Computed values

Q: What does TPSS give for a substitutional As impurity at the C site (site 3 of 5) in TaSi$_{4}$C$_{5}$ [P3m1] (substituted fraction x = 1/20)?
A: The mean density of states in a window of roughly ±0.4 eV centred on E$_{F}$ is 0.168 states/eV per atom.